Computed values

We ran v2-sregTM on WRuCu2Al6 intermetallic (space group Amm2) and found that its density of states within about 0.4 eV of the Fermi level is 0.468 states/eV per atom.
We ran HSE12 on La4SiAs2Se (space group P2/m) (remark: doubtful: the average over energy may be far from the value at the Fermi level itself, and can even change the other way) and found that its density of states within about 0.4 eV of the Fermi level is 0.140 states/eV per atom.
When the rhodium cobalt sulfide RhCo8S8 (space group I4/mmm) is calculated with HISS (remark: doubtful: the cell isn't fully relaxed), the density of states within about 0.4 eV of the Fermi level is 0.278 states/eV per atom.
We ran r2SCAN+SOC on P(Cu) (site 2 of 2) in famatinite-type Cu3AsSe4 (1-in-12 replacement) and found that its density of states within about 0.4 eV of the Fermi level is 0.387 states/eV per atom.
We ran rVV10 on Sb4AsTe7 (space group P-3m1) and found that its density of states within about 0.4 eV of the Fermi level is 0.397 states/eV per atom, its shear modulus (Hill average) is 12.27 GPa, its Young's modulus (Hill average) is 33.18 GPa, its elastic constant C11 is 56.25 GPa, its elastic constant C12 is 39.54 GPa and its elastic constant C13 is 27.15 GPa.
We ran WC on a neutral Al interstitial in Ti2Al5 (space group I4/mmm) (35-atom cell) and found that its density of states within about 0.4 eV of the Fermi level is 0.653 states/eV per atom.
When CaIn2Zn4 intermetallic (space group I4/mmm) is calculated with LDA (remark: doubtful), the density of states within about 0.4 eV of the Fermi level is 0.368 states/eV per atom.
When Vac(Nb)^{×} (site 4 of 6) in TaNb6C3N4 (space group Cm) (42-atom simulation cell) is calculated with vdW-DF, the density of states within about 0.4 eV of the Fermi level is 0.404 states/eV per atom.